compound	symmetry	functional	remark	ω_max(Γ) [cm-1]
CdIn2SiO6	No. 187	MACE-MPA-0 (machine-learned potential)	without LO-TO splitting	1007
Ti8Si5Ge3	P2/m	PET-MAD-S 1.6 (machine-learned potential)	without LO-TO splitting	393